DFT results

formula & case & method & remark & result \\
\hline
F solute atom in the [001]-tilt Σ5 (210) symmetric grain boundary of bcc Mo & solute coverage of one atom per 0.89 nm² & DFT-r2SCAN & only its sign was checked against measurements & change in ideal work of separation per segregant atom, Rice-Wang thermodynamic model, segregant remaining at its as-fractured site (negative if embrittling) -2.45 eV; ΔW_sep per unit area, no solute redistribution after cleavage -0.44 J m-2 \\
P substituting for Sc at the Σ11 (113)[1-10] symmetric tilt grain boundary in L12 Al3Sc & one solute atom per 1.11 nm² & DFT-PBEsol & not checked against measurements & Rice-Wang ΔW_sep per solute, most favorable free-surface site on either side of the fracture (< 0 embrittling) -0.75 eV \\
sulfur substituted for nickel at the (111) twin boundary in MnP-structured NiSi & solute coverage of one atom per 1.14 nm² & DFT-PBEsol & not checked against measurements; the cut leaves faces that lie above the crystal's plain ones & Rice-Wang ΔW_sep per solute, most favorable free-surface site on either side of the fracture (< 0 embrittling) -3.03 eV \\
interstitial N at the Al3Sc(111)/Ta-terminated WC-type TaN(0001) interface & 0.87 nm² of interface per solute atom, surface cell ratio 1:4, relative rotation 0°, residual TaN strain -1.6% / -1.6% & RPBE & the same calculation in r2SCAN missed its lab check; an idealized interface, with no sites tried inside the TaN; the conductor would break within itself first & solute-induced change in the work of separation per solute atom in the Rice-Wang model, solute on the Al3Sc side after fracture (negative = embrittling) -0.39 eV \\
grain-boundary Ta in fcc Cu, S11 (113)[1-10] symmetric tilt boundary & solute coverage of one atom per 0.85 nm² & DFT-r2SCAN & only its sign was checked against measurements & change in ideal work of separation per segregant atom, Rice-Wang thermodynamic model, segregant remaining at its as-fractured site (negative if embrittling) 1.23 eV; ΔW_sep per unit area, no solute redistribution after cleavage 0.23 J m-2 \\
H interstitial segregant at the (103)[010] symmetrical tilt grain boundary in C11b-type WSi2 & solute coverage of one atom per 1.00 nm² & DFT-PBEsol & not checked against measurements & Rice-Wang ΔW_sep per solute, most favorable free-surface site on either side of the fracture (< 0 embrittling) -1.47 eV \\
B at the Σ7 (21-30)[0001] symmetric tilt grain boundary in hcp Ru & one solute atom per 0.61 nm² & RPBE & only its sign in r2SCAN was checked against measurements; the host has moments that may be an artifact & Rice-Wang ΔW_sep per solute, most favorable free-surface site on either side of the fracture (< 0 embrittling) 0.18 eV \\
N at the coincidence interface of Rh(111) with Ti-terminated TiN(111) & one solute atom per 1.00 nm², matched at 16:13 surface cells, rotated by 13.9°, TiN strained by -0.4% and -0.4% & DFT-PBEsol & the same calculation in r2SCAN missed its lab check; an idealized interface, with no sites tried inside the TiN; the conductor would break within itself first & solute-induced change in the work of separation per solute atom in the Rice-Wang model, solute on the TiN side after fracture (negative = embrittling) -2.13 eV \\